FeCo2Pb [Fm-3m], on the lattice of FeCo2Ga by HSE06 → computed electronic band gap 0.00 eV
Sc2S2Te [Immm], -1.5% biaxial strain in the (001) plane by GLLB-SC → computed electronic band gap 1.70 eV
CsKIn2F6 [R3] by r2SCAN → computed electronic band gap 3.41 eV
Sb2Ga3As5 [Imm2] by GW (G0W0 from r2SCAN) → computed electronic band gap 1.22 eV
Co2PtCu2 [R-3m], on the lattice of Co2NiCu2 by PBEsol+DMFT → computed electronic band gap 0.00 eV
W2Mo2Se3Te5 [Cm] by B3PW91 → computed electronic band gap 1.68 eV
C8H6Se2 [P21/c] by HSE06+D3(BJ) → computed electronic band gap 3.16 eV
GeI3 [R-3] by PBE0 → computed electronic band gap 3.58 eV
Mo [Fm-3m] by HSE06 → computed electronic band gap 0.00 eV; vs expt.: Mo (phase not stated): band gap 0 eV (a metal, no gap)
Cd4ZnS5 [R3m], +1.6% biaxial strain in the (0001) plane by HSE06 → computed electronic band gap 2.19 eV
FeCoNi6 [P4/mmm] by PBEsol+DMFT → computed electronic band gap 0.00 eV
C5FeO5 [C2/c], +2% biaxial strain in the (001) plane, other dimensions held by GW (G0W0 from r2SCAN) → computed electronic band gap 6.44 eV
VAu2 [Cmcm], -4.5% uniaxial strain along [100], other dimensions held by PBEsol → computed electronic band gap 0.00 eV
L21 Ni2FeAl by AM05 → computed electronic band gap 0.00 eV
SiC2N4 [Pn-3m], +2% biaxial strain in the (001) plane by HSE06 → computed electronic band gap 5.60 eV
MgHg2Hf3Ti3Ag3 [Cmm2], +0.5% uniaxial strain along [010] by r2SCAN → computed electronic band gap 0.00 eV
2H-CuAlO2 [P63/mmc], +2.25% shear strain between [1-100] and [0001] by HSE06 → computed electronic band gap 3.48 eV
CHF3 [P63], at 8 GPa by HSE06+D3 → computed electronic band gap 12.57 eV
La3Co7Pd2 [R-3m] by HSE06 → computed electronic band gap 0.00 eV
ZrCo4Cu [F-43m], spins parallel by HSE12s → computed electronic band gap 0.00 eV
Sb2Se2Te [R-3m] by r2SCAN+D3(BJ) → computed electronic band gap 0.50 eV
NbTiMoSe6 [P3m1], on the lattice of NbTiMoS6 by HSE06 → computed electronic band gap 0.00 eV
SeO2Cl2 [Fdd2] by r2SCAN+rVV10 → computed electronic band gap 2.75 eV
CSe2 [Cmce], at 2 GPa by HSE06+D3 → computed electronic band gap 2.46 eV
RbBr3 [R-3m], on the lattice of KBr3 by HSE06 → computed electronic band gap 3.29 eV
Ir5Au [Cmmm], +2% biaxial strain in the (100) plane by r2SCAN → computed electronic band gap 0.00 eV
TiSn3S7Se [R3m], +1% uniaxial strain along [0001] by evGW@r2SCAN → computed electronic band gap 1.63 eV
HfZrSn2S4Se4 [C2/m] by HSE06 → computed electronic band gap 0.77 eV
K3NaNb4O12 [Im-3m] by AM05 → computed electronic band gap 1.57 eV
P4SiSe8 [F-43m] by HSE06 → computed electronic band gap 0.73 eV
MgLa3Ru [Pm-3m], +0.5% biaxial strain in the (001) plane by r2SCAN → computed electronic band gap 0.00 eV
Cu3Au-type Sc3In by optPBE-vdW → computed electronic band gap 0.00 eV